Calculated properties

Task: estimate the GGA-PBEsol result for BaSrCa2Si2 (space group Pmn21).
Answer: θ_D^el 273.1 K

Task: estimate the LDA result for Rb5AuI4 (space group I4/mmm).
Answer: θ_D^el 113.4 K

Task: estimate the GGA-PBEsol result for Sc2TiZn (space group P4/mmm).
Answer: θ_D^el 380.4 K

Q: What does HISS give for Ge3Si2C (space group P3m1)?
A: The θ_D^el is 524.3 K.

Task: estimate the vdW-DF-C09 result for CsNaHgSe2 (space group I-4m2).
Answer: θ_D^el 164.9 K

Task: estimate the HSE result for BaSr2Ga (space group P4/mmm).
Answer: θ_D^el 157.6 K

Task: estimate the GGA-PBEsol result for K2RbSc3S6 (space group Cm).
Answer: θ_D^el 373.7 K

Task: estimate the GAM result for CaAu2In (space group P4/mmm).
Answer: θ_D^el 180.7 K

Task: estimate the GGA-PBEsol result for RaPtBr6 (space group R-3m).
Answer: θ_D^el 129.7 K

Task: estimate the LDA result for KLaO2 (space group P63/mmc).
Answer: θ_D^el 342.6 K

Task: estimate the GGA-PBEsol result for Y4CS2 (space group Cmmm).
Answer: θ_D^el 400.8 K

Task: estimate the GGA-PBEsol result for NbP4 (space group C2/c).
Answer: θ_D^el 487.1 K

Task: estimate the GGA-PBEsol result for CsAgTe (space group P63/mmc).
Answer: θ_D^el 163.6 K

Q: What does PET-MAD-S 1.6+D3(BJ) (machine-learned potential) give for In3Ga2Sb5 (space group Cm)?
A: The θ_D^el is 214.2 K.

Task: estimate the GGA-PBEsol result for CrCu3Te4 (space group P-43m).
Answer: θ_D^el 179.1 K

Task: estimate the GGA-PBEsol result for PtAl3 (space group Cmcm).
Answer: θ_D^el 340.3 K